compound	space group	method	lattice parameter along the a axis [Å]	unit-cell edge length c [Å]	ρ_calc [g/cm3]	average nearest-neighbor distance ⟨dNN⟩ [Å]	d_min(Zr–first shell) [Å]	d_max from Zr to its first coordination shell [Å]
Zr2N2Te	#164	r²SCAN	3.698	7.090	6.684	2.355	2.165	2.171